gaseous AlCl2(hmds), name: (bis(trimethylsilyl)amido)dichloroaluminium | ωB97M-V without VV10//ωB97X-D3(BJ) (remark: not checked against measurements) | mean static electronic polarisability: 26.1 Å^3
the reaction Al(CH3)3Cl* → Al(CH3)2Cl* + CH3* on Al-terminated Ni2Al3(10-11) | r2SCAN+rVV10//rev-vdW-DF2 (remark: this method puts whole depositions too far uphill) | reaction energy for separately adsorbed reactants and products: -0.82 eV
AgCl(100) surface, reaction AgI* → Ag vacancy + AgI(g) at a top Ag atom (originally bonded to 4 Cl), A = 1.81 nm² per surface cell | rev-vdW-DF2//r2SCAN+rVV10 (remark: not checked against measurements; the whole slab distorted, so it may not be the real surface) | E_des(etch product): 2.41 eV
second transition state in the aqueous oxidation of the Si-H bond of Si(CH3)3-H (a cluster model of hydrogen-rich SiC or SiCO) by HO2⁻, 3 further explicit waters, etchant at 1 mol/L, multistep oxidation; at this point: Si-H breaks | ωB97M-V/SMD//B3LYP-D4 | Si-H Wiberg bond order (bond to the leaving group): 0.23 | intrinsic atomic orbital (IAO) charge on the Si center: 1.45 e | IAO atomic charge on the departing H atom: -0.55 e
bare buckled-dimer Si(100), p(2×2) cell, following sulfur adsorption to 6.8 × 10¹⁴ cm⁻², removal of one surface atom as SiS(g), A = 1.18 nm² per surface cell | RPBE//r2SCAN+rVV10 (remark: not checked against measurements; a rebuilt layer, which a real surface needn't reach; an upper bound) | removal energy of the most easily removed site found, with surface species providing any ligands: 3.24 eV
α-cristobalite SiO2(101) with 4.9 single Si-OH groups per nm², reaction O-Zr(NEtMe)3* + O3 → O-Zr(NEtMe)2(NMeCHMe-OOOH)* (oxidant's insertion; following O-H* + Zr(NEtMe)4 → O-Zr(NEtMe)3* + HNEtMe; the grafted Zr is bonded to one O and one OH of the surface), lateral cell area of 1.63 nm² | HSE06-D3(BJ)//r2SCAN+rVV10 (remark: not checked against measurements; a higher saddle may lie on the way; a spin crossing wasn't calculated; an electron probably moves on adsorption; its electronic state is in doubt; one determinant describes ozone poorly; the surface has already gained unpaired spins) | Ea from the adsorbed state: 0.46 eV
bare TiN(100) modified by 3:1 Cl-for-N replacement (2.8/nm²), recoil ejection of Cl from the surface, single recoil event of 5.088 eV, Cl knocked outward at 0° to the surface normal, starting 1.02 Å below the highest atom, 3 Cl-Ti bonds to the substrate, 0.71 nm² supercell at 0 K | r2SCAN molecular dynamics (remark: the fragment may still share charge with the slab where its flight was stopped) | Cl rise (t = 9.98 fs): 0.52 angstrom | Cl rise (t = 21.4 fs): 1.05 angstrom | Cl rise (t = 34.53 fs): 1.58 angstrom | Cl rise (t = 47.16 fs): 2.02 angstrom | Cl rise (t = 63.93 fs): 2.52 angstrom | Cl rise (t = 83.58 fs): 3.04 angstrom
Ta4N5 in I4/m, H trapped at a vacancy of N, the lowest of the inequivalent N sites, H next to 5 Ta | r2SCAN (remark: not checked against measurements) | binding energy of interstitial hydrogen to the vacancy excluding ZPE (positive for attraction): 1.41 eV | vacancy trapping energy of interstitial hydrogen with zero-point correction (positive when trapping is favorable): 1.55 eV
Si3N4(0001) (β phase, NH2: 6.0 nm⁻², NH: 6.0 nm⁻²), C atom (in C5H5Ni; bonded to H and 2 C; one of 3 alike) of the adsorbed product of the step N-H* + NiCp2 → N-Ni(C5H5)* + CpH, at a coverage of 0.67/nm² | PBEsol ΔSCF on r2SCAN+rVV10 geometries (remark: not checked against measurements; the product may have lower forms) | C 1s core-level shift with respect to C bound to 4 H atoms in gaseous CH4: -3.66 eV
β-Ga2O3 in C2/m, Se on O's site, on the O site with 3 Ga neighbours at a mean 1.91 Å, net spin 1 μB at charge +1 and 0 μB at charge 0 | HSE06 (remark: one charge is never the lowest (negative U); such values missed their lab check) | FWHM at 0 K of the luminescence from electron capture by a centre of charge +1: 0.53 eV
Mg3CdTe4 in P-43m, Nb on Mg's site, an ordered alloy | DD-RSH-CAM (remark: spin-orbit coupling matters here, and is left out; less sure for a partly filled d or f shell; a charge may not be stable) | (-1/0) level relative to the valence band maximum: 3.23 eV | (-1/0) level's depth below the conduction band minimum: 0.12 eV | (-2/-1) level relative to the valence band maximum: 3.33 eV | (-2/-1) level's depth below the conduction band minimum: 0.02 eV
prereactive complex in the gas-phase abstraction reaction of Al(C2H5)3 with NH2 forming Al(C2H4)(C2H5)2 and NH3, calculated as a doublet | ωB97X-D3(BJ) | ΔS(298 K, 1 bar) relative to separated reactants: -130.6 J/(mol K) | d(Al–N) of the additional bond between the reactants: 1.79 angstrom | Al–N Mayer BO (additional inter-reactant bond): 1.16 | Hirshfeld fragment charge (first reactant): 0.22 e | net spin population on the first reactant fragment: 0.95
reaction Mo(HN(CH3)2)(N(CH3)2)3(NH2)* → Mo(N(CH3)2)3(NH2)* + HN(CH3)2* on Mo/N-terminated β-Mo2N(001) | RPBE//rev-vdW-DF2 (remark: the barrier may be too low, as DFT didn't follow the whole path) | activation energy from the adsorbed reactant: 0.37 eV
In-Zn-O in the amorphous phase (In:Zn at. ratio 2:1), O atom (bonded to 4 In at 2.07 to 2.29 Å), defect-free quenched configuration #3 | LAK on r2SCAN geometries (remark: such values missed their lab check; a learned potential made the glass) | ¹⁷O quadrupole coupling C_Q (eQV_zz/h): -2.23 MHz
h-BN in P63/mmc, N on B's site next to a vacancy of B, at the measured lattice, charge -2, spin 1/2, about C1 symmetry, nucleus: N with 3 B at 1.43 to 1.46 Å, 2.85 Å from the atom with the most spin | HSE06 | smallest-magnitude principal value of the ¹⁴N hyperfine tensor: -0.74 MHz | ¹⁴N principal hyperfine coupling constant (middle by magnitude): -1.17 MHz | largest-magnitude principal component of the nitrogen-14 hyperfine interaction: 4.10 MHz | part of the ¹⁴N hyperfine constant a_iso due to core-electron spin polarization: -1.69 MHz
MgF2(110) surface, top Mg atom (originally bonded to 5 F) carrying 1 N2H4, A = 1.58 nm² per surface cell | r2SCAN+rVV10 | Bader charge of the Mg atom: 1.79 e | combined Bader charge of the ligands: 0.05 e | outward displacement Δz of the magnesium atom: 0.06 angstrom | minimum bond length of the Mg atom to the surface: 1.96 angstrom | number of bonds anchoring the magnesium atom to the surface that remain: 5
Al(N(CH3)2)3* + ZrF4* → Al(N(CH3)2)3F* + ZrF3* on Al-terminated D0_23 ZrAl3(110) | optB88-vdW//rev-vdW-DF2 (remark: this method puts whole depositions too far uphill) | reaction energy for separately adsorbed reactants and products: 0.88 eV
Si–N bond cleavage by aqueous H2F3⁻ in the silicon nitride cluster model SiH(OH)2-NHSiH3, with 3 extra explicit water molecules and 1 M etchant, via an associative route | LC-ωPBE-D3(BJ)/SMD//B3LYP-D4 (remark: this method missed its lab check) | relative Gibbs energy of the pre-reactive complex (25 °C, separated reactants as zero): 20.6 kJ/mol | ΔG‡(TS1) vs. separated reactants (Si–F formation + H transfer, 25 °C): 50.4 kJ/mol | ΔG(INT) vs. separated reactants (adduct, 25 °C): -3.0 kJ/mol | G(product complex) − G(separated reactants) at 25 °C: -35.7 kJ/mol
Hf(CH2)/HfSi(210) (Si termination, lattice parameters b < c < a) | rev-vdW-DF2 | net adsorbate charge (Bader partitioning of the electron density): 0.18 e | ΔWF on adsorption, 1.07 nm² per adsorbate: -0.38 eV | highest adsorbate normal-mode frequency (harmonic approximation): 3022 1/cm
O interstitial at the SiO2/Si0.75Ge0.25(110) interface (Si0.75Ge0.25 strained to Si), depth 1.8 Å in Si0.75Ge0.25 (interface 1), 2-fold Si coordination for q = 0, 2-fold for q = -2 | TASK (remark: one site in one model; one charge is only metastable; the same calculation in HSE06 missed its lab check) | energy of the 0/-1 transition level relative to the valence-band edge of Si0.75Ge0.25: 2.48 eV | energy of the 0/-2 transition level relative to the valence-band edge of Si0.75Ge0.25: 1.83 eV | energy of the -1/-2 transition level relative to the valence-band edge of Si0.75Ge0.25: 1.19 eV
Sn substituting for Au at the Σ9 (221)[1-10] symmetric tilt grain boundary in fcc Au, one Sn atom per 0.51 nm² of boundary, pulled along its normal at 0 K with the lateral lattice held, 76-site bicrystal 5.8 Å across at its narrowest with boundaries 13 Å apart, strain counted from the clean bicrystal's length, tension positive | PBEsol (remark: not fully relaxed) | normal stress σ at a strain of 13.5%: 7.2 GPa | normal stress σ at a strain of 15%: 7.2 GPa | normal stress σ at a strain of 18%: 6.6 GPa | normal stress σ at a strain of 21%: 7.2 GPa
the reaction SiH3N(CH3)2* → SiH2N(CH3)2* + H* on Si-terminated Mo3Si(110) precovered with 17.7 Mo per nm², 1.35 nm² cell | harmonic transition-state theory on r2SCAN+rVV10//rev-vdW-DF2 (remark: the same calculation in rev-vdW-DF2 missed its lab check on clean surfaces' barriers; the saddle is mainly another motion than the bond's breaking; may be too fast, as any rise to the separated fragments isn't counted) | log₁₀ of the surface reaction probability per collision from the gas phase at 300 °C: 0.0
Ti2AlC in P63/mmc, Au interstitial | PBEsol on r2SCAN geometries (remark: not checked against measurements) | dissolution energy of Au, referenced to bulk Au: 0.16 eV
diamond-cubic Ge in Fd-3m, Cu on Ge's site, at the measured lattice, charge -2, spin 1/2, about Cs symmetry, nucleus: Cu with 4 Ge at 2.30 to 2.35 Å, part of the defect, 2.35 Å from the atom with the most spin | PBEsol on HSE06 geometries (remark: transition-metal guests' couplings missed their lab check; probably depends on the cell's size; sensitive to the k-mesh; much of the isotropic part may be the PAW potential's error; rough, as it's sensitive to the k-mesh; the orbital term is left out, and may be large) | Fermi contact contribution to the ⁶³Cu hyperfine coupling: -5.84 MHz